| compound | symmetry | case | functional | result | measured |
|---|---|---|---|---|---|
| alpha-sodium monouranate | - | - | r²SCAN | max. polar LO freq. 795 cm⁻¹ | - |
| TlErS2 | R-3m | n-type carriers | r2SCAN + spin-orbit coupling | maximum S²σ/τ at room temperature 14 ×10¹⁰ W/(m K² s); maximum S²σ/τ at 600 K 38 ×10¹⁰ W/(m K² s); maximum S²σ/τ at 900 K 64 ×10¹⁰ W/(m K² s) | - |
| NiScF6 | R-3 | - | r2SCAN+U | root-mean-square displacement of Ni along one axis at 0 K 0.039 angstrom; root-mean-square displacement of Sc along one axis at 0 K 0.043 angstrom; root-mean-square displacement of F along one axis at 0 K 0.065 angstrom | - |
| barium sulfate | Pnma | - | HSE06 | ε∞ 2.65; index of refraction (n) 1.63; linear birefringence 0.014; reflectivity below the band gap 0.057; electronic polarisability 7.39 Å³ per formula unit | refractive index 1.637 (single value), size of the birefringence 0.012 (barytes, at 589 nm, gamma minus alpha) |